DFT results

When a (100)-oriented surface of FrGaSSe (space group No. 2) (11.1 Å film) is calculated with r²SCAN, the valence band maximum below the vacuum level is 5.39 eV.
When a (100)-oriented surface of AgNi<sub>2</sub>GaF<sub>8</sub> (space group No. 65) (10.0 Å film) is calculated with WC, the valence band maximum below the vacuum level is 6.15 eV.
We ran r²SCAN on Vac<sub>Cl</sub><sup>0</sup> in a sheet of CaO<sub>4</sub>Cl<sub>2</sub> (28-atom cell) (remark: doubtful) and found that its valence band maximum below the vacuum level is 4.36 eV.
We ran LDA on a two-dimensional (2D) nanosheet of SnAt<sub>2</sub> (space group No. 186) (2 layers) and found that its valence band maximum below the vacuum level is 5.74 eV.
We ran r²SCAN on a (100)-oriented surface of Cd<sub>4</sub>HgSe<sub>5</sub> (space group No. 119) (8.6 Å film) and found that its valence band maximum below the vacuum level is 5.87 eV.
We ran PBEsol+D3(BJ) on a two-dimensional (2D) nanosheet of InGaSeTe (remark: doubtful) and found that its valence band maximum below the vacuum level is 5.29 eV.
We ran r²SCAN on the (001) surface of Pb2O3 (space group Pnma) (8.8 Å film) and found that its valence band maximum below the vacuum level is 5.26 eV.
We ran SCAN+rVV10 on a (11-20)-oriented surface of MgCN<sub>2</sub> (magnesium cyanamide) (space group No. 194) (8.1 Å film) and found that its valence band maximum below the vacuum level is 5.39 eV.
When a (100)-oriented surface of BaCaTe<sub>4</sub> (space group No. 125) (6.9 Å film) is calculated with PBEsol, the valence band maximum below the vacuum level is 5.03 eV.
When a (111)-oriented surface of Cs<sub>2</sub>ThCl<sub>6</sub> (space group No. 225) (12.3 Å film) is calculated with HSE06, the valence band maximum below the vacuum level is 8.04 eV.
We ran PBEsol on a (010)-oriented surface of wolframite-type gallium niobate (16.7 Å film) and found that its valence band maximum below the vacuum level is 7.43 eV.
When a (010)-oriented surface of Hg<sub>3</sub>SSe<sub>2</sub> (space group No. 9) (19.3 Å film) is calculated with r²SCAN, the valence band maximum below the vacuum level is 5.53 eV.
We ran HSE06 on a two-dimensional (2D) nanosheet of MnPt<sub>3</sub>O<sub>8</sub> (space group No. 166) (1 layer) (remark: not the ground state) and found that its valence band maximum below the vacuum level is 8.45 eV.
We ran HSE06 on a (11-20)-oriented surface of KBiSTe (space group No. 160) (8.6 Å film) and found that its valence band maximum below the vacuum level is 4.89 eV.
When a (010)-oriented surface of Sc<sub>2</sub>Te<sub>3</sub> (scandium(III) telluride) (space group No. 71) (8.7 Å film) is calculated with BEEF-vdW, the valence band maximum below the vacuum level is 5.31 eV.
When a neutral Se vacancy (next to 1 As) in a sheet of AsSe2 (30-atom cell) is calculated with PBEsol, the valence band maximum below the vacuum level is 4.88 eV.
We ran PBEsol on a (001)-oriented surface of Ga<sub>2</sub>Al<sub>3</sub>N<sub>5</sub> (space group No. 139) (10.3 Å film) and found that its valence band maximum below the vacuum level is 4.96 eV.
When Pb substituting for Sn in a sheet of Hf2SnSe6 (1 in 4) is calculated with r²SCAN, the valence band maximum below the vacuum level is 6.18 eV.
When a two-dimensional (2D) nanosheet of Pt<sub>4</sub>S<sub>3</sub>Se<sub>3</sub>Te<sub>2</sub> (space group No. 8) (1 layer) is calculated with LDA (remark: doubtful), the valence band maximum below the vacuum level is 5.51 eV.
We ran PBEsol on the (100) surface of LaBiO3 (space group Pnma) (9.7 Å film) and found that its valence band maximum below the vacuum level is 5.32 eV.
When a two-dimensional (2D) nanosheet of BaBi<sub>2</sub>F<sub>12</sub> (space group No. 2) (2 layers) is calculated with rVV10, the valence band maximum below the vacuum level is 10.59 eV.
We ran HSE06 on a (11-20)-oriented surface of In<sub>2</sub>AlNAs<sub>2</sub> (space group No. 156) (5.9 Å film) and found that its valence band maximum below the vacuum level is 5.41 eV.
When a (10-10) slab of Na<sub>3</sub>Sr<sub>3</sub>Sb<sub>2</sub>Bi (about 14 Å thick (on the ordered crystal's own axes), with Ba for the outermost Sr) is calculated with HSE06, the valence band maximum below the vacuum level is 2.60 eV.
When a (010)-oriented surface of PbTiO<sub>3</sub> (lead titanate) (space group No. 12) (3.8 Å film) is calculated with r2SCAN+rVV10, the valence band maximum below the vacuum level is 5.80 eV. Experiment gives PbTiO3 (P4mm) an ionisation energy of 6.9 eV (valence band maximum relative to vacuum).
We ran HISS on a (100)-oriented surface of Ba<sub>4</sub>SbTe<sub>2</sub>Br (space group No. 139) (13.8 Å film) and found that its valence band maximum below the vacuum level is 3.72 eV.
When the (010) surface of Rb2TiBr4I2 (space group C2/m) (7.5 Å film) is calculated with HSE06, the valence band maximum below the vacuum level is 6.83 eV.
We ran r²SCAN on a (010)-oriented surface of Mg<sub>2</sub>MnGaN<sub>4</sub> (space group No. 31) (11.4 Å film) and found that its valence band maximum below the vacuum level is 3.57 eV.
We ran MS0 on a (010)-oriented surface of Ga<sub>2</sub>AlAsTe<sub>3</sub> (space group No. 8) (4.1 Å film) and found that its valence band maximum below the vacuum level is 5.71 eV.
When a two-dimensional (2D) nanosheet of MnS<sub>6</sub>F<sub>2</sub> (space group No. 12) (1 layer) is calculated with SOGGA (remark: not the ground state), the valence band maximum below the vacuum level is 4.74 eV.
When a two-dimensional (2D) nanosheet of Li<sub>2</sub>PtBr<sub>6</sub> (space group No. 162) (1 layer) is calculated with LDA, the valence band maximum below the vacuum level is 7.26 eV.
When a (100)-oriented surface of Al<sub>2</sub>BP<sub>3</sub> (space group No. 44) (5.4 Å film) is calculated with mTASK, the valence band maximum below the vacuum level is 5.64 eV.
When a two-dimensional (2D) nanosheet of Co<sub>2</sub>TeO<sub>3</sub>Cl<sub>2</sub> (space group No. 11) (1 layer) is calculated with r2SCAN+rVV10, the valence band maximum below the vacuum level is 6.76 eV.